{"formula": "CaMg2Se3", "sg": "Immm, #71", "xc": "PBEsol", "average volume per atom [Å³/atom]": 22}
{"formula": "LaAgGaIn", "sg": "F-43m, #216", "xc": "HSE06", "calculated band-gap energy [eV]": 0.0}
{"formula": "SrN6", "sg": "Fddd, #70", "case": "under 5 GPa pressure", "xc": "r2SCAN+rVV10", "calculated Eg (direct) [eV]": 4.050}
{"formula": "ordered Ge0.375Si0.625", "sg": "R3m, #160", "case": "+1.6% [0001] uniaxial strain, lateral dimensions fixed", "xc": "r²SCAN", "E(ε) − E(0) [meV per atom]": 3.139, "uniaxial stress (tension positive) [GPa]": 2.950}
{"formula": "SrCaSi", "sg": "F-43m, #216", "xc": "PBEsol0", "G_VRH [GPa]": 22.87, "VRH Young's modulus [GPa]": 56.56, "C11 [GPa]": 81.90, "C12 [GPa]": 12.66, "C44 [GPa]": 17.23, "Poisson's ratio (Hill)": 0.236}
{"formula": "Pt2AgB", "sg": "P-3m1, #164", "xc": "SevenNet-0 (machine-learned potential)", "C44 [GPa]": 33.03, "Poisson's ratio (Hill)": 0.429, "polycrystalline longitudinal sound velocity [km s⁻¹]": 2.924, "polycrystalline transverse sound velocity [km s⁻¹]": 1.028, "Debye temperature ΘD from the average sound velocity [K]": 140.8}
{"formula": "MgCdZn2S4", "sg": "P-42m, #111", "case": "+1% equibiaxial strain in (001)", "xc": "DD-r2SCANH", "calculated Eg (direct) [eV]": 3.753}
{"formula": "ordered AlAs0.4P0.6", "sg": "R3m, #160", "xc": "PBEsol", "average volume per atom [Å³/atom]": 21}
{"formula": "TaVGa2", "sg": "Amm2, #38", "xc": "HSE06", "formation enthalpy [eV atom⁻¹]": -0.2}
{"formula": "GeH4", "sg": "C2/c", "case": "at 8 GPa", "xc": "r2SCAN+rVV10", "unit cell dimension a [Å]": 7.321, "unit cell dimension b [Å]": 3.697, "lattice parameter c [Å]": 7.126, "crystallographic density Dx [g/cc]": 3.061, "nearest-neighbor distance averaged over all atoms [Å]": 1.510, "mean distance d_avg of the 4 nearest atoms from the Ge site [Å]": 1.510}
{"formula": "ZrOsIrAl", "sg": "F-43m", "xc": "rSCAN", "average volume per atom [Å³/atom]": 16}
{"formula": "NbCr2C2N", "sg": "Amm2, #38", "xc": "PBEsol", "DOS near EF (about ±0.2 eV) [states/eV per atom]": 0.299, "G_VRH [GPa]": 226.3, "VRH Young's modulus [GPa]": 556.3, "Poisson's ratio (Hill)": 0.229, "polycrystalline longitudinal sound velocity [km s⁻¹]": 9.449, "polycrystalline transverse sound velocity [km s⁻¹]": 5.600}